First-principles data

compound & symmetry & functional & result \\
\hline
Sr6Bi3As & P21/c & r²SCAN+rVV10 & number of 4p electrons per arsenic atom in filled states 5.0; normalized first moment of the occupied As 4p projected density of states about the VBM -1.29 eV \\
AcInTeO6 & P-31c & r²SCAN & number of 5s electrons per indium atom in filled states 0.5; normalized first moment of the occupied In 5s projected density of states about the VBM -4.56 eV; number of 5p electrons per indium atom in filled states 0.7; normalized first moment of the occupied In 5p projected density of states about the VBM -2.88 eV; number of 6d electrons per actinium atom in filled states 0.9; normalized first moment of the occupied Ac 6d projected density of states about the VBM -2.52 eV \\